Calculated properties

## O vacancy in the interfacial region of orthorhombic Hf0.5Zr0.5O2(100) on amorphous SiO2, d = 1.8 Å from interface 1 into the orthorhombic Hf0.5Zr0.5O2 layer, nearest neighbours 2 Hf, 1 Zr
hybrid DFT (HSE06) results
remark: one site in one model; a metastable level; this method missed its lab check
thermodynamic transition level (+1/0) with respect to the valence band maximum of orthorhombic Hf0.5Zr0.5O2: 3.99 eV
transition level below conduction band of orthorhombic Hf0.5Zr0.5O2 (+1/0): 1.58 eV
E(+1/0) − E_V, with E_V of amorphous SiO2: 4.58 eV
E_c − E(+1/0), amorphous SiO2: 2.90 eV
thermodynamic transition level (0/-1) with respect to the valence band maximum of orthorhombic Hf0.5Zr0.5O2: 5.26 eV
transition level below conduction band of orthorhombic Hf0.5Zr0.5O2 (0/-1): 0.31 eV